DFT results

- HfNbCN in P-6m2, O substituting for C, 1 in 8: PBEsol substitutional energy -3.1 eV
- TiPt3Si4 in Pm, As substituting for Si (site 1 of 4), 1 in 16: r²SCAN+SOC (remark: doubtful: it includes the strain energy of another functional's geometry) substitutional energy 0.4 eV
- Mo2SSe2Te in P3m1, antimony at the tellurium position, under +1.6% of biaxial strain in the (0001) plane, 1 in 4: PET-MAD-S 1.6+D3(BJ) (machine-learned potential) substitutional energy 0.6 eV
- Ge5Si9 in R3m, arsenic at the germanium position (site 4 of 5), 1 in 15: PBE (remark: doubtful: it includes the strain energy of another functional's geometry) substitutional energy 0.6 eV
- GaBSb2 in R3m, selenium at the antimony position (next to 3 B and 1 Ga), 1 in 14: PBEsol substitutional energy 0.8 eV
- CdInGaSe4 in I-4, Zn substituting for Ga, 1 in 5: PBE substitutional energy 1.1 eV
- magnesium difluoride in Imma, bismuth at the magnesium position, 1 in 8: r2SCAN (remark: doubtful: it includes the strain energy of another functional's geometry) substitutional energy 6.4 eV
- Ga4Al4P3As5 in Pm, tin at the gallium position (site 4 of 4), 1 in 8: r2SCAN substitutional energy 1.7 eV
- HfZr3N4 in Pm-3m, boron at the nitrogen position (next to 6 Zr), 1 in 16: PBEsol substitutional energy 2.6 eV
- Sn2Si3C4Ge in Cm, boron at the carbon position (site 3 of 4), 1 in 12: r2SCAN substitutional energy -0.8 eV
- L12 NbZn3 in Pm-3m, aluminum at the zinc position, 1 in 24: PBE (remark: doubtful: it includes the strain energy of another functional's geometry) substitutional energy -0.7 eV
- SnMoS4 in P-6m2, copper at the tin position, 1 in 4: PET-OMat-S+D3(BJ) (machine-learned potential) substitutional energy 1.0 eV
- Al2PAs in R3m, Ge substituting for Al (next to 3 As and 1 P), under +0.5% of biaxial strain in the (0001) plane ({111} on the underlying cubic axes), 1 in 14: PET-OMat-S+D3(BJ) (machine-learned potential) substitutional energy 1.2 eV
- InGaTe2 in P-6m2, Pb substituting for In, 1 in 8: PBE+D3(BJ) substitutional energy 1.0 eV
- CdZn5O6 in P3m1, yttrium at the zinc position (site 2 of 5), 1 in 15: PBEsol (remark: doubtful: it includes the strain energy of another functional's geometry) substitutional energy -4.0 eV
- RbKAl2F8 in Cmmm, silicon at the aluminum position, 1 in 4: r2SCAN (remark: doubtful: it includes the strain energy of another functional's geometry) substitutional energy 6.6 eV
- LiBa3N in P63/mmc, aluminum at the lithium position, 1 in 6: PET-OMat-S (machine-learned potential) substitutional energy 0.0 eV
- GaAl3N3P in P3m1, In substituting for Al (next to 1 N), 1 in 12: MACE-MPA-0 (machine-learned potential) substitutional energy 2.1 eV
- Al2Cu in P-3m1, palladium at the copper position, 1 in 9: r2SCAN substitutional energy -1.4 eV
- Ag2BiO3 in Pc, palladium at the silver position (site 1 of 4), 1 in 8: PBEsol substitutional energy -0.8 eV
- CdHg4Te5 in F222, silver at the mercury position (site 1 of 2), 1 in 12: r²SCAN+rVV10 (remark: doubtful: it includes the strain energy of another functional's geometry) substitutional energy 0.6 eV
- chalcopyrite AgInSe2 in I-42d, Mg substituting for Ag, 1 in 8: SevenNet-l3i5 (machine-learned potential) substitutional energy -1.8 eV
- GaAlAsSb in P3m1, Ti substituting for Al, 1 in 9: PBEsol (remark: doubtful) substitutional energy 0.9 eV
- BaZn2P2 in I4/mmm, selenium at the phosphorus position, 1 in 10: r²SCAN+D3(BJ) substitutional energy -0.3 eV
- SnSiC2 in P3m1, indium at the tin position (site 2 of 3), 1 in 9: PBE substitutional energy 1.1 eV
- MgCdZnO3 in P21/m, Ga substituting for Cd, 1 in 4: LDA (remark: doubtful: it includes the strain energy of another functional's geometry) substitutional energy 0.1 eV
- Ru2Co3Si5 in P4/mmm, iridium at the cobalt position (14-fold site), 1 in 12: r²SCAN+rVV10 (remark: doubtful: it includes the strain energy of another functional's geometry) substitutional energy 0.2 eV
- Ge2SbGaTe5 in P3m1, silicon at the antimony position, 1 in 4: rev-vdW-DF2 substitutional energy 0.6 eV
- SnGe4SiN8 in C2/m, gallium at the germanium position (4-fold site), 1 in 8: PET-OMat-S (machine-learned potential) substitutional energy 0.3 eV
- TiPtSTe3 in Pm, selenium at the tellurium position (site 2 of 3), 1 in 12: PBE+D3(BJ) substitutional energy -0.1 eV
- ScAlN2 in Cm, Fe substituting for Al, under +1.5% of biaxial strain in the (10-10) plane ({211} on the underlying cubic axes), 1 in 9: PBEsol (remark: doubtful) substitutional energy 3.4 eV
- SnMgO2 in P21/m, gallium at the tin position, 1 in 8: PBEsol substitutional energy 0.7 eV